Calculated properties

* Ag₂MnGeTe₄ (space group I-42m): r2SCAN D_calc 5.65 g/cm3, energy above the convex hull of competing phases 13 meV atom⁻¹, cohesive energy per atom 2.95 eV/atom
* Tm₅Hg₂Te₂ (thulium mercury telluride) (space group Cmce): r2SCAN+rVV10 D_calc 10.56 g/cm3, energy above the convex hull of competing phases -11 meV atom⁻¹, total DOS at the Fermi energy 0.42 per eV per atom
* intermetallic CaSc₂Au₃ (space group P4/mmm): r2SCAN D_calc 9.65 g/cm3, energy above the convex hull of competing phases 7 meV atom⁻¹, cohesive energy per atom 4.25 eV/atom, total DOS at the Fermi energy 0.60 per eV per atom
* Cu₂ZnO₄ (copper zinc oxide) (space group I4₁/amd): r2SCAN+U D_calc 5.59 g/cm3, energy above the convex hull of competing phases 75 meV atom⁻¹
* Ta₃AlC (tantalum aluminum carbide) (space group Cmcm): r2SCAN+rVV10 D_calc 13.17 g/cm3, energy above the convex hull of competing phases 36 meV atom⁻¹, cohesive energy per atom 7.77 eV/atom, total DOS at the Fermi energy 0.34 per eV per atom
* defect chalcopyrite ZnGa₂Se₄ (space group I-4): r2SCAN D_calc 5.10 g/cm3, energy above the convex hull of competing phases -26 meV atom⁻¹, cohesive energy per atom 3.24 eV/atom [observed: density 5.21 g/cm³ (defect chalcopyrite, structure assignment uncertain)]
* intermetallic IrGa₂ (space group Cmcm): r2SCAN+rVV10 D_calc 12.11 g/cm3, energy above the convex hull of competing phases -5 meV atom⁻¹, cohesive energy per atom 5.05 eV/atom, total DOS at the Fermi energy 0.17 per eV per atom
* RbPSe₃ (space group P3₁21): r2SCAN+rVV10 D_calc 3.95 g/cm3, energy above the convex hull of competing phases -13 meV atom⁻¹, cohesive energy per atom 3.14 eV/atom
* Sc₂SbSe (space group Pmmn): r2SCAN D_calc 5.16 g/cm3, energy above the convex hull of competing phases 33 meV atom⁻¹, cohesive energy per atom 4.74 eV/atom, total DOS at the Fermi energy 0.44 per eV per atom
* Ti2InC (space group P63/mmc): r2SCAN D_calc 6.15 g/cm3, energy above the convex hull of competing phases -43 meV atom⁻¹, cohesive energy per atom 5.63 eV/atom, total DOS at the Fermi energy 0.28 per eV per atom [observed: density 6.2 g/cm³ (theoretical density from lattice parameters)]
* Cd₂V₂O₇ (cadmium vanadium oxide) (space group C2/m): r2SCAN D_calc 4.71 g/cm3, energy above the convex hull of competing phases -41 meV atom⁻¹, cohesive energy per atom 5.02 eV/atom
* MoAlGe (space group P3212): r2SCAN D_calc 7.26 g/cm3, energy above the convex hull of competing phases -12 meV atom⁻¹, cohesive energy per atom 4.63 eV/atom, total DOS at the Fermi energy 0.65 per eV per atom
* ordered BeSiAs₀.₅P₁.₅ (space group C2): r2SCAN+rVV10 D_calc 2.93 g/cm3, energy above the convex hull of competing phases 4 meV atom⁻¹, cohesive energy per atom 4.30 eV/atom
* monoclinic GaTe (space group C2/m): r2SCAN+rVV10 D_calc 5.38 g/cm3, energy above the convex hull of competing phases -87 meV atom⁻¹, cohesive energy per atom 3.18 eV/atom [observed: density 5.44 g/cm³ (monoclinic)]
* La7Se8 (space group Fm-3m): r2SCAN+rVV10 D_calc 5.95 g/cm3, energy above the convex hull of competing phases 25 meV atom⁻¹, cohesive energy per atom 5.68 eV/atom, total DOS at the Fermi energy 0.45 per eV per atom
* BaAl₂Ti₂O₈ (barium aluminum titanium oxide) (space group P-3): r2SCAN D_calc 3.24 g/cm3, energy above the convex hull of competing phases 60 meV atom⁻¹, cohesive energy per atom 6.48 eV/atom
* Ni4AlSi3 (space group R3): r2SCAN D_calc 6.39 g/cm3, energy above the convex hull of competing phases 39 meV atom⁻¹, cohesive energy per atom 5.02 eV/atom, total DOS at the Fermi energy 0.24 per eV per atom
* intermetallic SmRhSn (space group P-62m): r2SCAN D_calc 9.50 g/cm3, energy above the convex hull of competing phases -76 meV atom⁻¹, total DOS at the Fermi energy 0.80 per eV per atom
* B2 ScAg (space group Pm-3m): r2SCAN D_calc 6.37 g/cm3, energy above the convex hull of competing phases -22 meV atom⁻¹, cohesive energy per atom 3.71 eV/atom, total DOS at the Fermi energy 0.68 per eV per atom
* Sc3Ru3CP2 (space group P-62m): r2SCAN D_calc 6.77 g/cm3, energy above the convex hull of competing phases 95 meV atom⁻¹, cohesive energy per atom 5.97 eV/atom, total DOS at the Fermi energy 0.36 per eV per atom
* ordered Ba₀.₈₇₅Sr₀.₁₂₅TiO₃ (space group I4mm): HSE06 D_calc 5.90 g/cm3, energy above the convex hull of competing phases 4 meV atom⁻¹
* MgSc₂S₃ (magnesium scandium sulfide) (space group I4/mmm): r2SCAN D_calc 3.30 g/cm3, energy above the convex hull of competing phases 37 meV atom⁻¹, cohesive energy per atom 5.03 eV/atom, total DOS at the Fermi energy 0.34 per eV per atom
* VTe2 (space group C2/m): r2SCAN+rVV10 D_calc 6.55 g/cm3, energy above the convex hull of competing phases 99 meV atom⁻¹, cohesive energy per atom 3.76 eV/atom, total DOS at the Fermi energy 0.47 per eV per atom
* RhSbSe (space group P2₁3): r2SCAN+D4 D_calc 8.46 g/cm3, energy above the convex hull of competing phases -133 meV atom⁻¹ [observed: density 8.56 g/cm³ (pyrite type, 298 K, ordered, X-ray density)]
* CsHg₂Br₄ (cesium mercury bromide) (space group P1): r2SCAN+rVV10 D_calc 5.51 g/cm3, energy above the convex hull of competing phases 54 meV atom⁻¹, cohesive energy per atom 2.10 eV/atom
* Ca₂BiO₂(AsO₄) (space group Cmc2₁): r2SCAN+rVV10 D_calc 5.29 g/cm3, energy above the convex hull of competing phases -31 meV atom⁻¹, cohesive energy per atom 5.07 eV/atom
* Mg₃Ga₂Se₆ (magnesium gallium selenide) (space group C2): r2SCAN D_calc 4.00 g/cm3, energy above the convex hull of competing phases 30 meV atom⁻¹, cohesive energy per atom 3.46 eV/atom
* Sc₃TiN₄ (scandium titanium nitride) (space group Cmmm): r2SCAN D_calc 4.59 g/cm3, energy above the convex hull of competing phases 3 meV atom⁻¹, cohesive energy per atom 6.61 eV/atom, total DOS at the Fermi energy 0.18 per eV per atom
* BaAu₂GeS₄ (space group I222): r2SCAN+rVV10 D_calc 6.17 g/cm3, energy above the convex hull of competing phases 16 meV atom⁻¹, cohesive energy per atom 4.14 eV/atom
* CaCu2Ga2 (space group P4/nmm): r2SCAN D_calc 5.85 g/cm3, energy above the convex hull of competing phases 22 meV atom⁻¹, cohesive energy per atom 3.45 eV/atom, total DOS at the Fermi energy 0.43 per eV per atom
* NaLaSe₄ (sodium lanthanum selenide) (space group P4/nbm): r2SCAN+rVV10 D_calc 5.16 g/cm3, energy above the convex hull of competing phases 14 meV atom⁻¹, cohesive energy per atom 4.04 eV/atom
* intermetallic Fe₂CrAl (space group F-43m): r2SCAN D_calc 6.27 g/cm3, energy above the convex hull of competing phases 136 meV atom⁻¹, cohesive energy per atom 4.14 eV/atom, total DOS at the Fermi energy 0.84 per eV per atom